First-principles data

| compound | symmetry | system | method | remark | mean electron mass [m_e] |
|---|---|---|---|---|---|
| C2H6S2 | No. 19 | - | r²SCAN+rVV10 | - | 1.42 |
| AlB4N5 | I-4m2 | -1% biaxial strain in the (100) plane | TASK | - | 0.47 |
| O | No. 67 | - | r²SCAN+D3(BJ) | - | 0.66 |
| Pb3O4 | Pbam | +1% biaxial strain in the (001) plane | optB88-vdW | - | 0.52 |
| ordered In0.5Sc0.5BN2 | No. 156 | - | LDA | - | 0.48 |
| CdSiF6 | R-3 | - | r2SCAN | - | 0.60 |
| Ag3TaSSe3 | No. 160 | -1% biaxial strain in the (11-20) plane | HSE06 | - | 0.56 |
| ZnN6 | C2 | - | PBEsol | doubtful | 1.35 |
| NaAlSiTe4 | No. 82 | - | vdW-DF-C09 | - | 2.00 |
| SrZrTi2O7 | No. 5 | on the lattice of CaZrTi2O7 | r2SCAN | doubtful | 2.39 |
| ordered NaAl0.5Ga0.5S0.5Se1.5 | No. 1 | on the lattice of Cu2AlGaSSe3 | PBEsol | - | 0.24 |
| C6H8O4 | No. 1 | +3.6% biaxial strain in the (010) plane, other dimensions held | HSE06+D3 | doubtful | 2.88 |
| LiNbO2 | No. 194 | -1.5% uniaxial strain along [1-100] | PBEsol | - | 1.45 |
| Ca3Mg6BiSb2As3 | No. 157 | - | BEEF-vdW | - | 0.13 |
| BiSbSe3 | C2/m | - | mBEEF | - | 0.22 |
| LuBiC3N6 | No. 146 | - | PBEsol | - | 1.18 |
| Mg2Cd5STe6 | No. 8 | +2% uniaxial strain along [010] | r2SCAN | - | 0.14 |
| SrLuF5 | Immm | on the lattice of SrScF5 | r2SCAN | - | 0.61 |
| CsMg4SbAs2 | No. 123 | - | LDA | doubtful | 0.18 |
| ZrSiC2 | P3m1 | -1.5% biaxial strain in the (0001) plane | r2SCAN | - | 0.32 |
| SrSn3Ti4O12 | No. 38 | - | PBEsol | doubtful | 1.15 |
| CSe2 | No. 136 | - | r²SCAN+D3(BJ) | doubtful | 1.13 |
| MnPdPtO6 | No. 163 | - | r²SCAN+rVV10 | - | 1.07 |
| KH2PO3Se | No. 8 | +3.6% shear strain between [100] and [010] | PBEsol | - | 0.43 |